NaDyF4 [P3], temperature: 300; r2SCAN; lattice thermal conductivity along c at 300 K by the Boltzmann equation in r2SCAN 2.46 W/(m K)
Ti5NbGaSnH2 [P4/mmm]; a learned potential, on a structure that the potential relaxed and DFT didn't; volume by a learned potential, on a structure that it relaxed and DFT didn't 13.89 Å³ per atom; formation energy by a learned potential, on a structure that it relaxed and DFT didn't -0.380 eV per atom; energy above rivals by a learned potential, on a structure that it relaxed and DFT didn't 45 meV per atom
MgAl2O4 [R-3]; r2SCAN; density 2.78 g/cm³; energy above competing phases 50 meV/atom; cohesive energy 6.10 eV/atom [expt.: MgAl2O4 (Fd-3m): density 3.58 g/cm³ (293 K), cohesive energy 6.101 eV per atom]
Cs7O2I3 [Cmmm]; r2SCAN; electron-phonon coupling λ with 0.1 electrons per atom in r2SCAN 0.30; logarithmic mean energy of the phonons that couple with 0.1 electrons per atom in r2SCAN 5.2 meV; superconducting temperature by anisotropic theory with 0.1 electrons per atom in r2SCAN 0.0 K; superconducting temperature with 0.1 electrons per atom in r2SCAN 0.0 K
niobium dioxide bromide (NbO2Br) [Pnma, No. 62]; r2SCAN+rVV10 with independent particles and HSE06's gap, where absorption reaches 1 per μm (remark: by direct transitions alone, 0.26 eV above the indirect gap); photon energy at which absorption reaches 1 per μm 2.98 eV
Sc7O2N5 [R-3m]; r2SCAN; volume 11.3 Å³/atom
Li2Ca3Ge2Te4Se2 [R-3m, No. 166]; r2SCAN+rVV10; volume 26.2 Å³/atom
PtZr2Se6 [P-31m, No. 162]; r2SCAN+rVV10; volume 24.9 Å³/atom